Calculated properties

TaV3B4 [Cm], Imm2 order | PBEsol | density of states within about 0.4 eV of the Fermi level 0.311 states/eV per atom | energy relative to the Cm order -3.152 meV/atom
tantalum disulfide [R-3m, no. 166], uniaxial strain ε = +2.4% along [11-20] | vdW-DF | computed band gap 0.0 eV